Computed values

| Compound | System | Functional | Remark | Result |
|---|---|---|---|---|
| amorphous In-Ga-Zn-O (In:Ga:Zn = 10:1:1) | O atom (bonded to 4 In; 2.97 Å from the defect) at interstitial H (charge -1; as a hydroxyl; nearest metals Zn at 2.5 Å, In at 2.6 Å, In at 2.7 Å, In at 3.4 Å and In at 3.6 Å) | LAK on r2SCAN geometries | such values missed their lab check; a learned potential made the glass; it may ionize in a larger cell; metals trap two of the electrons, and in HSE06 such forms are almost never as stable as charge +1; includes a lasting rearrangement of the glass | C_Q (e²qQ/h) of ¹⁷O -2.20 MHz |
| amorphous In-Ga-Zn-O (In:Ga:Zn = 4:2:3) | O atom (bonded to 2 In, 1 Ga and 1 Zn; 3.50 Å from the defect) at an O vacancy (charge +2; the missing O was bonded to 2 In, 1 Ga and 1 Zn; nearest metals Zn at 1.8 Å, Ga at 2.5 Å, In at 2.6 Å, In at 2.7 Å and Zn at 3.5 Å) | DFT-r2SCAN | such values missed their lab check; a learned potential made the glass; the structure isn't a minimum in HSE06 | C_Q (e²qQ/h) of ¹⁷O 3.00 MHz; asymmetry ηQ of the quadrupole coupling tensor 0.23 |
| amorphous In-Ga-Zn-O (In:Ga:Zn = 2:2:1) | O atom (bonded to 2 Ga and 1 Zn at 1.83 to 1.90 Å), defect-free, quenched sample 5 | LAK on r2SCAN geometries | such values missed their lab check; a learned potential made the glass | C_Q (e²qQ/h) of ¹⁷O 5.45 MHz |
| amorphous In-Ga-Zn oxide (In:Ga:Zn = 3:1:2) | O atom (of a hydroxyl; neighbours Ga at 1.89 Å (which has 4 O), In at 2.13 Å (5 O); H at 0.977 Å; 0.98 Å from the defect) at interstitial H (charge -1; as a hydroxyl; nearest metals Ga at 2.4 Å, In at 2.6 Å, In at 2.7 Å, Zn at 3.3 Å and In at 3.6 Å) | DFT-r2SCAN | such values missed their lab check; a learned potential made the glass; it may ionize in a larger cell; metals trap two of the electrons, and in HSE06 such forms are almost never as stable as charge +1 | C_Q (e²qQ/h) of ¹⁷O 7.74 MHz; asymmetry ηQ of the quadrupole coupling tensor 0.69 |
| amorphous In-Ga-Zn-O (In:Ga:Zn = 1:2:1) | O atom (bonded to 2 In and 1 Ga; 2.96 Å from the defect) at an O vacancy (charge 0; the missing O was bonded to 1 In, 2 Ga and 1 Zn; nearest metals Ga at 1.6 Å, In at 1.7 Å, Ga at 2.1 Å, Zn at 2.5 Å and Zn at 3.6 Å) | DFT-r2SCAN | such values missed their lab check; a learned potential made the glass | C_Q (e²qQ/h) of ¹⁷O 4.49 MHz; asymmetry ηQ of the quadrupole coupling tensor 0.45 |
| amorphous oxide of In and Zn in the atomic ratio 1:3 | O atom (bonded to 2 In and 2 Zn; 3.81 Å from the defect) at an O vacancy (charge +2; the missing O was bonded to 2 In and 2 Zn; nearest metals Zn at 1.8 Å, Zn at 2.4 Å, In at 2.6 Å, Zn at 2.6 Å and In at 2.7 Å) | HSE06 on r2SCAN geometries | such values missed their lab check; a learned potential made the glass | C_Q (e²qQ/h) of ¹⁷O 2.40 MHz |
| amorphous In-Ga-Zn-O (In:Ga:Zn = 1:1:2) | O atom (bonded to 1 In and 3 Zn; 3.37 Å from the defect) at interstitial H (charge -1; as H on metal; nearest metals Zn at 1.7 Å, In at 1.9 Å, Ga at 2.9 Å, Zn at 3.4 Å and Zn at 3.5 Å) | HSE06 on r2SCAN geometries | such values missed their lab check; a learned potential made the glass; usually not the lowest form at this charge | C_Q (e²qQ/h) of ¹⁷O -3.83 MHz |
| melt-quenched amorphous InGaZnO4 (quench rate 3 K/ps) | O atom (bonded to 2 Ga and 1 Zn at 1.83 to 1.97 Å), defect-free, quenched sample 3 | HSE06 on r2SCAN geometries | such values missed their lab check; a learned potential made the glass | C_Q (e²qQ/h) of ¹⁷O 6.11 MHz |
| amorphous In-Ga-Zn-O (In:Ga:Zn = 1:3:2) | O atom (bonded to 2 In and 1 Zn at 1.89 to 2.18 Å), defect-free, quenched sample 1 | r2SCAN with semicore states | such values missed their lab check; a learned potential made the glass | C_Q (e²qQ/h) of ¹⁷O -2.12 MHz |
| amorphous In-Ga-Zn-O (In:Ga:Zn = 3:1:1) | O atom (bonded to 2 In and 1 Ga; 2.93 Å from the defect) at an O vacancy (charge +2; the missing O was bonded to 2 In and 1 Zn; nearest metals In at 2.6 Å, In at 2.6 Å, Zn at 2.9 Å, Ga at 3.1 Å and In at 3.5 Å) | DFT-r2SCAN | such values missed their lab check; a learned potential made the glass; includes a lasting rearrangement of the glass | C_Q (e²qQ/h) of ¹⁷O 4.74 MHz; asymmetry ηQ of the quadrupole coupling tensor 0.48 |
| amorphous Ga2O3 | O atom (bonded to 3 Ga; 3.72 Å from the defect) at interstitial H (charge -1; as a hydroxyl; nearest metals Ga at 2.4 Å, Ga at 2.4 Å, Ga at 2.8 Å, Ga at 3.2 Å and Ga at 3.4 Å) | DFT-r2SCAN | such values missed their lab check; a learned potential made the glass; metals trap two of the electrons, and in HSE06 such forms are almost never as stable as charge +1; includes a lasting rearrangement of the glass; the sign means little, as η is near 1 | C_Q (e²qQ/h) of ¹⁷O 2.87 MHz; asymmetry ηQ of the quadrupole coupling tensor 0.95 |
| amorphous In-Zn oxide (In:Zn = 5:1) | O atom (bonded to 3 In and 1 Zn at 2.14 to 2.22 Å), defect-free, quenched sample 2 | DFT-r2SCAN | such values missed their lab check; a learned potential made the glass | C_Q (e²qQ/h) of ¹⁷O 1.83 MHz; asymmetry ηQ of the quadrupole coupling tensor 0.43 |